PBEsol gives Zr2InC MAX phase [P63/mmc] (-1% biaxial strain in the (0001) plane) a volume of 18 Å³ per atom.